We ran transition-state theory on r2SCAN+rVV10 on one HF molecule in amorphous silicon nitride with 20 at.% incorporated H (SiN:H, simulated as Si₄₄N₆₂H₂₆) (remark: not checked against measurements; the glass is a bond-switching model; for the intact gas, which may also react with the glass; may be too low, as a cell with no path isn't counted; uncertain by an order of magnitude or more; a real film may be far more permeable; in some cells one of the path's saddles is unconfirmed, so the barrier may be too low) and found that its dilute-gas permeability at 200 °C (log10 of the value in mol/(m s Pa), median of 3 cells) is -17.6 and its dilute-gas permeability at 400 °C (log10 of the value in mol/(m s Pa), median of 3 cells) is -17.0. When gaseous CoOBr2 (name: dibromooxocobalt) is calculated with ωB97M-V//ωB97X-D3(BJ) (remark: spin-contaminated), the E(cation//rearranged cation) − E(cation//neutral) is -1.71 eV. We ran r2SCAN+rVV10//rev-vdW-DF2 on CH₃C(O)₂CHC(CH)O/Ru(10-15) (remark: the same calculation in rev-vdW-DF2 missed its lab check) and found that its energy of formation from CH₄(g), H₂O(g) and H₂(g) is 4.42 eV. When AlBrCl2 adsorbed on Al-terminated γ-TiAl(110) is calculated with rev-vdW-DF2 (remark: this method missed its lab check), the surface binding energy of the adsorbate, Eb (negative if bound) is -2.05 eV and the formation energy (reference phases: Al(s), HBr(g), HCl(g), H₂(g)) is -5.04 eV. We ran HSE06 on r2SCAN+rVV10 geometries on polar orthorhombic HfO₂ (space group 29) with cation-site Mg at 3.12% and compensating O vacancies on 1.56% of the O sublattice ((111) epitaxial film, biaxial strain of -2%, alloy modelled by one Hf₃₁MgO₆₃ SQS, spatially uniform switching where the spacer layers turn polar and the polar layers turn into spacers) (remark: not checked against measurements) and found that its energy barrier for polarization reversal is 50.9 meV per formula unit. When the etch step (*Si)SiI3 + HCl(g) → *SiH + SiI3Cl(g) (HCl breaking the last Si-Si back bond) on Si(111):H (1 H per top Si) (A_cell = 1.15 nm²) is calculated with r2SCAN+rVV10, the change in the slab's outward dipole per simulation cell on going from the unreacted surface to the saddle point is -0.14 e Å, the Hirshfeld charge of the reacting Cl in the TS is -0.16 e, the Hirshfeld charge of the reacting H in the TS is -0.02 e and the change in outward dipole moment per cell after the reaction step and removal of any gaseous product, relative to the surface before the step is 0.14 e Å. We ran harmonic transition-state theory on rev-vdW-DF2 on NH₂* + O* → NH* + OH* on Si-terminated tetragonal WSi₂(112) (remark: this method missed its lab check on barriers; the surface itself rearranges) and found that its 200 °C forward rate constant per site at unit coverages, log10(k/s⁻¹) is 0.9, its 300 °C forward rate constant per site at unit coverages, log10(k/s⁻¹) is 2.8 and its 400 °C forward rate constant per site at unit coverages, log10(k/s⁻¹) is 4.1. When the gas-phase dissociative electron attachment e⁻ + BMe(AsH3) → B(AsH3)⁻ (as loosely held pieces) + CH3 is calculated with ωB97M-V//ωB97X-D3(BJ) (remark: not checked against measurements; a ground state's spin is unsure), the thermochemical threshold at 0 K is 3.03 eV. We ran PBE0-D3(BJ) on gaseous Al(C2H5)2F and found that its Al–C distance, centre to ligand is 1.951 Å, its Al–F distance, centre to ligand is 1.661 Å, its Knizia IAO charge on the central Al atom is 1.34 e and its Bader charge on the central Al is 2.35 e. When BaPd₂Sb₂ (I4/mmm) (at the r2SCAN equilibrium geometry) is calculated with r2SCAN+SOC + Boltzmann transport with a constant relaxation time (remark: the same calculation in r2SCAN missed its lab check on Hall coefficients for a constant mean free path; without dispersion, so weakly bound layers or chains may lie too far apart), the ordinary RH (B ∥ a, B → 0, 295 K) is 2.53 ×10⁻¹⁰ m³/C, the initial slope dρ_H/dB of the ordinary Hall resistivity at 295 K for B ∥ c (negative if electron-like) is -0.946 ×10⁻¹⁰ m³/C and the ordinary Hall effect (OHE) coefficient averaged over orientations at 295 K (weak field, negative for electrons) is 1.37 ×10⁻¹⁰ m³/C. When rocksalt GaN co-doped with 8.33% Zn on the cation sublattice and 8.33% O on the anion sublattice (zero stress, one Ga₄₄Zn₄N₄₄O₄ special quasirandom structure (SQS)) is calculated with r2SCAN+rVV10, the average volume per cation is 18.78 Å3. When polar orthorhombic (Pca21) HfO2 with Ba on 3.12% of the cation sites and compensating vacancies on 1.56% of the O sites (clamped to the polar phase's (111) plane at +1% biaxial strain, in its own lowest orientation, one quasi-random Hf31BaO63 cell) is calculated with r2SCAN+rVV10 (remark: not checked against measurements), the energy above the polar Pca2_1 film is 0.0 meV per formula unit.